DFT results

r2SCAN+rVV10//rev-vdW-DF2 predicts that H2 on ethylbenzene-modified Ru(0001) (1.9 ethylbenzene molecules nm⁻²) (1.59 nm² cell, PhEt: ethylbenzene) (remark: the same calculation in rev-vdW-DF2 missed its lab check on clean surfaces; an adsorbed state may be short-lived; it may split as it lands; the clean surface's cell may differ in width) has a shift in adsorption energy vs. the clean surface (positive if weaker) of 0.11 eV.

rev-vdW-DF2 gives atomic hydrogen adsorbed on molybdenum (110) with C6H6 preadsorbed at 2.3 per nm² (periodic surface cell of 1.75 square nanometres) (remark: this method missed its lab check on clean surfaces; the clean surface's cell may differ in width) a shift in adsorption energy vs. the clean surface (positive if weaker) of 0.02 eV.

RPBE//rev-vdW-DF2 predicts that CH2CHCH2 adsorbed on Ir(111) precovered with 3.7 CH3C per nm² (1.61 nm² cell) (remark: the same calculation in rev-vdW-DF2 missed its lab check on clean surfaces; the clean surface's cell may differ in width) has a shift in adsorption energy vs. the clean surface (positive if weaker) of 0.45 eV.

r2SCAN+rVV10//rev-vdW-DF2 gives N(CH3)3 adsorbed on Rh(111) precovered with 11.9 AlF per nm² (1.01 nm² cell) (remark: the same calculation in rev-vdW-DF2 missed its lab check on clean surfaces; the search may have missed a lower arrangement of the layer; the slab's lower magnetic state isn't used; it binds differently on the clean surface) a shift in adsorption energy vs. the clean surface (positive if weaker) of 1.20 eV.